Simulation summary

Q: What does DFT-r2SCAN give for Zr6N5 (C2/m)?
A: The surface energy of the most stable facet and termination is 1.56 J/m^2.

Q: What does DFT-r2SCAN give for Sc$_{6}$TeSe$_{5}$ (P-6m2)?
A: The surface energy of the most stable facet and termination is 0.71 J/m^2 and the electron work function for the energetically most favorable surface orientation and termination is 3.82 eV.

Q: What does DFT-r2SCAN give for ZrReSi (P-62m)?
A: The surface energy of the most stable facet and termination is 2.13 J/m^2.

Q: What does r2SCAN+rVV10 give for La6Sn3O2 (I4/mmm)?
A: The surface energy of the most stable facet and termination is 0.66 J/m^2 and the electron work function for the energetically most favorable surface orientation and termination is 2.88 eV.

Task: estimate the r2SCAN+rVV10 result for hexagonal zirconium monoxide.
Answer: surface energy of the most stable facet and termination 1.94 J/m^2 and electron work function for the energetically most favorable surface orientation and termination 3.22 eV

Task: estimate the r2SCAN+rVV10 result for Sc5Sb4Te (Immm).
Answer: surface energy of the most stable facet and termination 0.69 J/m^2 and electron work function for the energetically most favorable surface orientation and termination 3.93 eV

Task: estimate the DFT-PBEsol result for antiperovskite La$_{3}$AlN (Pm-3m).
Answer: surface energy of the most stable facet and termination 0.81 J/m^2 and electron work function for the energetically most favorable surface orientation and termination 2.74 eV

Q: What does DFT-r2SCAN give for ScNbP (Pnma)?
A: The surface energy of the most stable facet and termination is 1.58 J/m^2.

Q: What does r2SCAN+rVV10 give for BaRhAs (P2$_{1}$3)?
A: The surface energy of the most stable facet and termination is 0.85 J/m^2.

Q: What does r2SCAN+rVV10 give for hexavanadium tridecaoxide (C2/m)?
A: The surface energy of the most stable facet and termination is 0.46 J/m^2 and the electron work function for the energetically most favorable surface orientation and termination is 7.26 eV.

Task: estimate the DFT-r2SCAN result for Pd$_{5}$Te (C2/m).
Answer: surface energy of the most stable facet and termination 0.78 J/m^2 and electron work function for the energetically most favorable surface orientation and termination 4.78 eV

Q: What does DFT-r2SCAN give for Sc4AsSe3 (I4/mmm)?
A: The surface energy of the most stable facet and termination is 0.48 J/m^2 and the electron work function for the energetically most favorable surface orientation and termination is 2.97 eV.